Calculated properties

alpha-cristobalite SiO2 (101) surface carrying 4.9 × 10¹⁴ single silanols/cm², band of the O-H stretch of OH bonded to Sn (3 modes per cell) at the reacting site before the step Sn-O-H* + HfCl4 → Sn-O-HfCl3* + HCl (earlier: SnCl4 binds at O-H and loses Cl as HCl, then H2O replaces the grafted group's Cl with OH, releasing HCl (three times)), in-plane cell area of 1.6 nm²
functional: rev-vdW-DF2
mean bond distance of the stretching bonds: 0.975 Å